Simulation summary

Task: estimate the r2SCAN result for W on Hf's site in HfZrO4 in Pc (polar orthorhombic phase, Hf and Zr in alternate (001) planes, charge +2, atom: Zr with 7 O at 2.12 to 2.26 Å, 3.7 Å from the defect).
Answer: ground-state Bader charge of Zr 2.69 e and change in Zr Bader charge relative to the perfect crystal 0.02 e

Q: What does rev-vdW-DF2 give for the reaction Al(CH2CHCH2)(C2H5)* → Al(C2H5)* + CH2CHCH2* on Al/Rh-terminated RhAl(110) (remark: this method puts whole depositions too far uphill; a bond is so stretched that an adsorbate may be little more than its pieces)?
A: The energy of reaction with all species adsorbed separately is -0.35 eV.

Task: estimate the PBE0-D3(BJ)//ωB97X-D3(BJ) result for gaseous ZrMe (name: methylzirconium) (remark: not checked against measurements).
Answer: vertical photodetachment energy of the anion 0.75 eV

Task: estimate the PBEsol (partly with r²SCAN force constants) + T-matrix and Boltzmann transport result for Cl on As's site in zinc-blende AlAs in F-43m (charge +2, no free-carrier scattering) (remark: the same calculation in r2SCAN missed its lab check on dopants that give free carriers; the defect's scattering is probably a little low; rough, as an atom is too loosely held to be harmonic).
Answer: phononic thermal conductivity at 300 K with 1 × 10¹⁷ defects per cubic centimeter 69.8 W/m-K, κL at 300 K with 1 × 10¹⁸ defects/cm³ 65.2 W/m-K, lattice heat conductivity for 1 × 10¹⁹ defects per cubic centimeter at 300 K 47.0 W/m-K, kph (300 K, defect conc. 1e20 cm⁻³) 17.4 W/m-K and lattice part of the thermal conductivity at 300 K with 1 × 10²¹ defects per cm³ 3.35 W/m-K

Task: estimate the B2GP-PLYP-D3(BJ)//ωB97X-D3(BJ) result for gaseous WHF2⁻ (triplet, anion of: difluorohydridotungsten) (remark: the singlet is spin-contaminated, so the true gap may differ much; a ground state's spin is unsure).
Answer: ΔE(triplet → singlet) excluding zero-point energy 0.08 eV

Task: estimate the optB88-vdW//rev-vdW-DF2 result for an adlayer of CN on Al/Co-terminated CoAl(110) (0.91 nm² cell) (remark: not checked against measurements; the surface itself rearranges; at best metastable in rev-vdW-DF2).
Answer: mean energy of formation per adspecies at a surface density of 7.7 nm⁻², relative to CH4(g), NH3(g) and H2(g) 1.97 eV and mean energy of formation per adspecies at a surface density of 9.9 nm⁻², relative to CH4(g), NH3(g) and H2(g) 2.37 eV

Q: What does r²SCAN+rVV10//rev-vdW-DF2 give for the adsorbate reaction SiBr* + H* ⟶ HBr* + Si* on the (321) surface of molybdenum (remark: the same calculation in rev-vdW-DF2 missed its lab check; probably too high; only an estimate, as no saddle converged)?
A: The activation energy Ea (reference: reactants adsorbed separately) is 2.23 eV.

Task: estimate the G0W0@r²SCAN + r²SCAN relaxation energies result for a Ru-on-Cd substitution in zincblende cadmium(II) sulfide in F-43m, cubic (remark: less sure for a partly filled d or f shell; not converged with the cell's size; not checked against measurements).
Answer: E(2+/+) - E_VBM 1.04 eV

Task: estimate the HSE06 ΔSCF result for a Ga atom (bonded to 4 O at 1.83 to 1.90 Å; 5.6 Å into the amorphous InGa3Zn2O8 from the interface) in a stack of a-Al2O3/a-InGa3Zn2O8 stack (remark: atoms' shifts narrowly missed their lab check; one small model of the interface).
Answer: Ga 2p core-level shift with respect to the mean binding energy in the a-InGa3Zn2O8 interior 0.24 eV

Q: What does ωB97M(2)//PBE0-D3(BJ) give for the gas-phase reaction Co(CO)2(NO)(OH2) → Co(CO)(NO)(OH2) + CO (remark: this method missed its lab check; the functionals disagree widely)?
A: The ΔH_diss(298 K) of the bond is 165.6 kJ/mol.

Q: What does r²SCAN-D4/SMD//B3LYP-D4 give for In-N bond breaking by HF2⁻(aq) in InN modeled as an In(OH)F(H2O)-NHIn(OH)2(H2O) cluster (3 additional explicit waters, etchant concentration 1 mol/L, via initial coordination of the entering group to the metal) (remark: this method missed its lab check; includes the metal's uptake of water; the metal may hold too few waters; forms with a further bridge, which can be much lower, were left out)?
A: The ΔG of the product complex vs. separated reactants (25 °C) is -68.1 kJ/mol.

Q: What does HSE06 give for an Ir-on-Al substitution in Al7InN8 in Cm, monoclinic (ordered alloy, Wyckoff position 4b, coordinated by 4 N at an average distance of 1.90 Å)?
A: The minimum Ir–N interatomic distance in charge state +2 is 1.91 Å, the off-centre displacement of the Ir atom at charge +2 is 0.14 Å, the minimum Ir–N interatomic distance in charge state +1 is 1.98 Å, the off-centre displacement of the Ir atom at charge +1 is 0.10 Å, the minimum Ir–N interatomic distance in charge state 0 is 2.02 Å and the off-centre displacement of the Ir atom at charge 0 is 0.08 Å.